Simulation summary

Calculations on GaScYN3 (P3m1) ((0001) in-plane biaxial strain of -2%) with PET-OMAD-S (machine-learned potential) yield an elastic strain energy of 12.81 meV/atom and a half-trace of the in-plane stress tensor (compression negative) of -9.243 GPa.
Calculations on rock salt scandium nitride (Fm-3m) (uniaxial ε_[001] = +3%, ε_⊥ = 0) with MACE-MPA-0+D3(BJ) (machine-learned potential) yield an elastic strain energy of 12.03 meV/atom and an axial stress under uniaxial loading (tensile positive) of 10.75 GPa.
With r2SCAN+D3(BJ), we obtain for zirconium triselenide (P2_1/m) (under uniaxial strain of +1.5% in the [100] direction) an elastic strain energy of 1.408 meV/atom and an axial stress under uniaxial loading (tensile positive) of 1.296 GPa.
With MACE-MPA-0 (machine-learned potential), we obtain for LaTi3Si4 (Pm) (-3.6% biaxial strain in the (010) plane) an elastic strain energy of 29.80 meV/atom and a half-trace of the in-plane stress tensor (compression negative) of -7.840 GPa.
Calculations on Ga2AlSbAs2 (Cm) (-1% biaxial strain in the (001) plane) with PET-MAD-S 1.6 (machine-learned potential) yield an elastic strain energy of 1.893 meV/atom and a half-trace of the in-plane stress tensor (compression negative) of -1.192 GPa.
With RPBE+D3, we obtain for KLaSn2O6 (P4/mmm) (+2.4% biaxial strain in the (001) plane) an elastic strain energy of 12.99 meV/atom and a half-trace of the in-plane stress tensor (compression negative) of 6.019 GPa.
With MACE-MPA-0 (machine-learned potential), we obtain for Mg2GeSiO6 (R3) (+3% [11-20]/[0001] shear strain) an elastic strain energy of 2.303 meV/atom and a shearing stress of 2.579 GPa.
Calculations on Al2YLaO6 (R32) ((0001) in-plane biaxial strain of -1.2%) with PET-OMAD-S (machine-learned potential) yield an elastic strain energy of 4.384 meV/atom and a half-trace of the in-plane stress tensor (compression negative) of -5.566 GPa.
Calculations on GeSiO4 (Cmmm) ((001) in-plane biaxial strain of +0.75%) with PET-OMat-S (machine-learned potential) yield an elastic strain energy of 1.129 meV/atom and a half-trace of the in-plane stress tensor (compression negative) of 2.670 GPa.
Calculations on Mn2TeSe (R-3m) (+1.5% [11-20]/[0001] shear strain) with MACE-MPA-0 (machine-learned potential) yield an elastic strain energy of 0.488 meV/atom and a shearing stress of 0.474 GPa.
Calculations on rutile (titanium dioxide) ((110) in-plane biaxial strain of +1.5%) with PET-MAD-S 1.6 (machine-learned potential) yield an elastic strain energy of 8.142 meV/atom and a half-trace of the in-plane stress tensor (compression negative) of 8.185 GPa.
Calculations on vacancy-ordered double perovskite Cs2SnCl6 (Fm-3m) (-3% biaxial strain in the (001) plane) with DFT-PBEsol yield an elastic strain energy of 3.790 meV/atom and a half-trace of the in-plane stress tensor (compression negative) of -0.695 GPa.
With MACE-MPA-0+D3(BJ) (machine-learned potential), we obtain for a free-standing 2D crystal of ZrHfS4 (under an in-plane biaxial strain of +1.5%) an elastic strain energy of 5.174 meV/atom and a mean in-plane 2D stress (positive = tensile) of 1.384 N/m.
Calculations on MnCo4Ni3 (P-4m2) (+2% uniaxial strain along [001]) with MEAM (force field) yield an elastic strain energy of 2.112 meV/atom and an axial stress under uniaxial loading (tensile positive) of 3.061 GPa.
Calculations on RuHfSr2O6 (I4/m) (under uniaxial strain of +1.6% in the [100] direction) with SevenNet-l3i5 (machine-learned potential) yield an elastic strain energy of 1.722 meV/atom and an axial stress under uniaxial loading (tensile positive) of 2.630 GPa.
With MACE-MPA-0 (machine-learned potential), we obtain for Sn2Fe3Mn3 (P-6m2) ((0001) in-plane biaxial strain of +1.5%) an elastic strain energy of 3.759 meV/atom and a half-trace of the in-plane stress tensor (compression negative) of 2.678 GPa.